## 1T-HfSe2, 2D slab, 2 monolayers
HSE06@PBE results
electron affinity: 4.68 eV

## Sc2GaN3 [I4/mmm], (110) surface, 4.4 Å film
PBEsol results
electron affinity: 2.65 eV

## InAlO3 [C2/m], (100) surface, 18.9 Å film
PBE0@PBE results
electron affinity: 3.38 eV

## ordered W0.5Mo0.5O3 [Pmc21], 2D slab, 1 layer thick
rVV10 results
remark: doubtful
electron affinity: 7.01 eV

## zinc-blende GaP [F-43m], (110) surface, 5.8 Å film
PBE+D3(BJ) results
electron affinity: 4.90 eV
observed: electron affinity 3.45 eV (single crystal, (110) face, cleaved surface, approximate preliminary value, photoemission)

## Zn2SSe [P3m1], (11-20) surface, 3.9 Å film
r2SCAN results
electron affinity: 3.06 eV

## BiSbTe3 [P2/m], 2D slab, 2 monolayers
SCAN results
electron affinity: 4.42 eV

## α-quartz SiO2 [P3221], (0001) surface, 11.0 Å film
HSE06@PBE results
electron affinity: 4.22 eV
observed: SiO2 (amorphous): electron affinity 0.9 eV (298 K)